Computed values

## rhombohedral Al(OH)3 (R3c, #161), temperature: 300
PET-OMAD, anharmonic (SCPH), static frequency at 300 K (on a structure that the potential relaxed and DFT didn't) results
static SCPH frequency of the lowest zone-center optical mode at 300 K using an MLIP: 73 cm-1

## cubic MnZrF6, temperature: 300
PET-OMat, anharmonic (SCPH), static frequency at 300 K (on a structure that the potential relaxed and DFT didn't) results
static SCPH frequency of the lowest zone-center optical mode at 300 K using an MLIP: 34 cm-1

## rhombohedral Rb3LaF6 (R3, #146), temperature: 300
PET-MAD, anharmonic (SCPH), static frequency at 300 K, on a structure that the potential relaxed and DFT didn't results
static SCPH frequency of the lowest zone-center optical mode at 300 K using an MLIP: 30 cm-1

## orthorhombic Li2BaSiSe4 (Ama2, #40), temperature: 300
PET-OMAD, anharmonic (SCPH), static frequency at 300 K, on a structure that the potential relaxed and DFT didn't results
static SCPH frequency of the lowest zone-center optical mode at 300 K using an MLIP: 49 cm-1